Q: What does r2SCAN+rVV10 give for AlCO4 (P-1)?
A: The largest atomic moment is 0.57 μB, the magnetisation is 0.03 T and the lead of parallel spins over the best other order is -10 meV per magnetic atom.

Task: estimate the DFT (r2SCAN) result for CoTi2WN5 (C2/m) (remark: the magnetic order is undecided).
Answer: largest atomic moment 1.94 μB, magnetisation 0.08 T, size of the spin polarisation at Fermi level 41 % and lead of parallel spins over the best other order -16 meV per magnetic atom

Task: estimate the r2SCAN+rVV10 result for Ni2GeTe5 (R3m).
Answer: largest atomic moment 0.31 μB, magnetisation 0.00 T, size of the spin polarisation at Fermi level 0.00 % and lead of parallel spins over the best other order -9 meV per magnetic atom

Q: What does r2SCAN+U give for Fe2W2O9 (Cmc21)?
A: The largest atomic moment is 3.68 μB, the magnetisation is 0.00 T and the lead of parallel spins over the best other order is -172 meV per magnetic atom.

Q: What does DFT (r2SCAN) give for NaVTcO5 (C2/c)?
A: The largest atomic moment is 1.32 μB, the magnetisation is 0.00 T and the lead of parallel spins over the best other order is -230.5 meV per magnetic atom.

Q: What does DFT (r2SCAN) give for Fe4Ni2Pt (I41/amd)?
A: The largest atomic moment is 3.12 μB, the magnetisation is 1.84 T, the size of the spin polarisation at Fermi level is 54 % and the lead of parallel spins over the best other order is 36 meV per magnetic atom.

Task: estimate the DFT (r2SCAN) result for V4N3 (Pbam).
Answer: largest atomic moment 0.59 μB, magnetisation 0.00 T, size of the spin polarisation at Fermi level 0.00 % and lead of parallel spins over the best other order -13 meV per magnetic atom

Task: estimate the DFT (r2SCAN) result for Y3VAl12C12 (P-3m1).
Answer: largest atomic moment 1.48 μB, magnetisation 0.00 T and lead of parallel spins over the best other order -94 meV per magnetic atom

Task: estimate the DFT (LDA) result for CoNiIn3 (C222) (remark: the magnetic order is undecided).
Answer: largest atomic moment 0.82 μB, magnetisation 0.11 T, size of the spin polarisation at Fermi level 53 % and lead of parallel spins over the best other order 0.0 meV per magnetic atom

Q: What does DFT (r2SCAN) give for LaMn3AlN4 (P-1)?
A: The largest atomic moment is 3.51 μB, the magnetisation is 0.00 T and the lead of parallel spins over the best other order is -373 meV per magnetic atom.

Task: estimate the r2SCAN+U result for PbCu2PtO4 (I4mm).
Answer: largest atomic moment 0.59 μB, magnetisation 0.00 T and lead of parallel spins over the best other order -89 meV per magnetic atom

Task: estimate the DFT (r2SCAN) result for Mn2Si3O8 (P2221).
Answer: largest atomic moment 3.98 μB, magnetisation 0.00 T and lead of parallel spins over the best other order -238 meV per magnetic atom

Q: What does DFT (r2SCAN) give for CoGaGe (P4/nmm) (remark: the magnetic order is undecided)?
A: The largest atomic moment is 0.75 μB, the magnetisation is 0.00 T, the size of the spin polarisation at Fermi level is 0.00 % and the lead of parallel spins over the best other order is -0.7 meV per magnetic atom.

Task: estimate the DFT (r2SCAN) result for Sr8Ni4O15 (C2/m) (remark: the magnetic order is undecided).
Answer: largest atomic moment 0.79 μB, magnetisation 0.08 T, size of the spin polarisation at Fermi level 61 % and lead of parallel spins over the best other order 0.0 meV per magnetic atom

Q: What does r2SCAN+rVV10 give for CoC (P-3m1) (remark: the magnetic order is undecided)?
A: The largest atomic moment is 1.97 μB, the magnetisation is 1.15 T, the size of the spin polarisation at Fermi level is 41 % and the lead of parallel spins over the best other order is 1 meV per magnetic atom.

Task: estimate the DFT (r2SCAN) result for Ta2Mn3Si (P63/mmc).
Answer: largest atomic moment 2.00 μB, magnetisation 0.00 T, size of the spin polarisation at Fermi level 0.00 % and lead of parallel spins over the best other order -20.2 meV per magnetic atom